CsBr (I4/mmm, no. 139), neutral Cs vacancy (VCs), under -1.5% of biaxial strain in the (001) plane, 32-atom cell by DFT-PBE -> average outward relaxation of the first-neighbor shell around the defect 0.147 Å, maximum host-atom displacement 0.190 Å
Mn₆TeSe₅ (R32, no. 155), neutral Se vacancy (VSe) (site 2 of 2), 24-atom cell by DFT-PBE -> average outward relaxation of the first-neighbor shell around the defect 0.212 Å, maximum host-atom displacement 0.235 Å
BSbO₄ (I4̄, no. 82), neutral Sb vacancy (VSb), 24-atom cell by DFT (r2SCAN) -> average outward relaxation of the first-neighbor shell around the defect 0.443 Å, maximum host-atom displacement 0.754 Å
GaS (R3̄m, no. 166), neutral S vacancy (VS), under +2.4% of biaxial strain in the (0001) plane, 52-atom cell by PBE+D3(BJ) -> average outward relaxation of the first-neighbor shell around the defect -0.224 Å, maximum host-atom displacement 0.248 Å
GaP (R3̄m, no. 166), neutral P-on-Ga antisite (PGa), 28-atom cell by DFT-PBE -> average outward relaxation of the first-neighbor shell around the defect 0.045 Å, maximum host-atom displacement 0.140 Å
Zr6CN5 (P2/m), neutral Zr vacancy (site 1 of 4), 24-atom cell by DFT-PBEsol -> average outward relaxation of the first-neighbor shell around the defect 0.102 Å, maximum host-atom displacement 0.102 Å
ordered Sn₀.₅Si₀.₅C (P3m1, no. 156), neutral Sn-on-Si antisite (SnSi) (site 3 of 3), 36-atom cell by DFT-PBEsol -> average outward relaxation of the first-neighbor shell around the defect 0.211 Å, maximum host-atom displacement 0.214 Å
TiTaNbAl₉ (Fmm2, no. 42), neutral Al vacancy (VAl) (next to 8 Al, 1 Nb, 2 Ta and 1 Ti), 36-atom cell by DFT (r2SCAN) -> average outward relaxation of the first-neighbor shell around the defect -0.022 Å, maximum host-atom displacement 0.056 Å
Ca₆HfO₈ (Fm3̄m, no. 225), neutral Ca vacancy (VCa), 30-atom cell by DFT-PBEsol -> average outward relaxation of the first-neighbor shell around the defect 0.136 Å, maximum host-atom displacement 0.152 Å
TaTiB₄ (P6/mmm, no. 191), neutral Ta vacancy (VTa), 24-atom cell by DFT-PBEsol -> average outward relaxation of the first-neighbor shell around the defect -0.039 Å, maximum host-atom displacement 0.043 Å
ordered AlP₀.₇₅As₀.₂₅ (Amm2, no. 38), neutral P vacancy (VP) (site 1 of 2), 32-atom cell by DFT (r2SCAN) -> average outward relaxation of the first-neighbor shell around the defect -0.132 Å, maximum host-atom displacement 0.603 Å
SnSi4C5 (P3m1), neutral Si vacancy (site 2 of 4), 30-atom cell by DFT-PBE -> average outward relaxation of the first-neighbor shell around the defect 0.342 Å, maximum host-atom displacement 0.395 Å